ordered LiMg0.5Zn0.5 (space group Fm-3m) was studied in vdW-DF-cx, where its mean density of states in a window of roughly ±0.2 eV centred on EF equals 0.345 states/eV per atom, its mean Fermi speed equals 9.663 10⁵ m/s, its G_VRH equals 23.79 GPa, its E_VRH equals 59.70 GPa, its elastic stiffness c11 equals 51.94 GPa and its elastic stiffness c12 equals 34.84 GPa.

Within r2SCAN+SOC, Hf4Nb3 (space group I4/mmm) is found to have a mean density of states in a window of roughly ±0.2 eV centred on EF of 1.566 states/eV per atom.

Within DFT-r2SCAN, CaLa2Cd3 (space group P4/mmm) is found to have a mean density of states in a window of roughly ±0.2 eV centred on EF of 0.901 states/eV per atom.

NbW2S4Te2 (space group Cm) (at 1.5 GPa) was studied in BEEF-vdW, where its mean density of states in a window of roughly ±0.2 eV centred on EF equals 0.434 states/eV per atom.

Ta4BN (space group I-4m2) was studied in r2SCAN+rVV10, where its mean density of states in a window of roughly ±0.2 eV centred on EF equals 0.623 states/eV per atom.

WMo8 (space group I4/mmm) (+3.6% biaxial strain in the (100) plane) was studied in WC, where its mean density of states in a window of roughly ±0.2 eV centred on EF equals 0.662 states/eV per atom.

TiV2MoN4 (space group P3m1) was studied in DFT-PBEsol, where its mean density of states in a window of roughly ±0.2 eV centred on EF equals 0.505 states/eV per atom, its G_VRH equals 234.3 GPa, its E_VRH equals 572.1 GPa, its elastic stiffness c11 equals 587.0 GPa, its elastic stiffness c12 equals 198.7 GPa and its elastic stiffness c13 equals 177.2 GPa.

Ti2B (space group R3m) was studied in MS-B86bl, where its mean density of states in a window of roughly ±0.2 eV centred on EF equals 0.682 states/eV per atom.

Within WC, Hf2TiMnAl3 (space group P6mm) is found to have a mean density of states in a window of roughly ±0.2 eV centred on EF of 0.776 states/eV per atom, an electron spin polarization in an energy window around EF of 28.48 % and a largest atomic spin magnetic moment of 2.384 μ_B.

Within DFT-PBEsol, Mo2NiB2 (space group Immm) is found to have a mean density of states in a window of roughly ±0.2 eV centred on EF of 0.372 states/eV per atom, an isotropically averaged Drude plasma energy of 3.341 eV and a ρ0λ averaged over transport directions of 16.81 10⁻¹⁶ Ω m².

Within TM, CsSrSb2As2 (space group Pm) is found to have a mean density of states in a window of roughly ±0.2 eV centred on EF of 0.320 states/eV per atom.

CrB2 (space group R-3m) was studied in DFT-PBEsol, where its mean density of states in a window of roughly ±0.2 eV centred on EF equals 0.405 states/eV per atom.

fluorite-type AuAl2 (-1.5% biaxial strain in the (111) plane) was studied in r2SCAN-L, where its mean density of states in a window of roughly ±0.2 eV centred on EF equals 0.303 states/eV per atom, its mean Fermi speed equals 10.53 10⁵ m/s, its energy relative to the unstrained structure equals 3.966 meV/atom and its direction-averaged in-plane stress σip (positive for tension) equals -2.488 GPa.

Ru3Ir2Ag (space group P3m1) was studied in DFT-PBEsol, where its mean density of states in a window of roughly ±0.2 eV centred on EF equals 0.954 states/eV per atom, its G_VRH equals 151.4 GPa, its E_VRH equals 387.6 GPa, its elastic stiffness c11 equals 597.3 GPa, its elastic stiffness c12 equals 194.9 GPa and its elastic stiffness c13 equals 142.0 GPa.

Within mBEEF, Hf2TiNi (space group P4mm) is found to have a mean density of states in a window of roughly ±0.2 eV centred on EF of 0.917 states/eV per atom and a mean Fermi speed of 2.726 10⁵ m/s.

Ni2Ge (space group P6_3/mmc) (-1% biaxial strain in the (0001) plane) was studied in DFT (LDA), where its mean density of states in a window of roughly ±0.2 eV centred on EF equals 0.573 states/eV per atom, its energy relative to the unstrained structure equals 3.637 meV/atom and its direction-averaged in-plane stress σip (positive for tension) equals -4.997 GPa.